DFT results

DFT-HSE06 predicts that a Hg atom occupying a Sn lattice site (Hg_{Sn}) in tetragonal rutile tin dioxide (charge -1, spin 1/2, about C2h symmetry, nucleus: Sn with 6 O at 1.97 to 2.08 Å, 3.22 Å from the atom with the most spin, mean of 2 alike) (remark: the isotropic part lacks core polarization) has an a_iso(¹¹⁹Sn) of 71.3 MHz and a ¹¹⁹Sn dipolar hyperfine coupling T (A∥ = a_iso + 2T) of -0.63 MHz.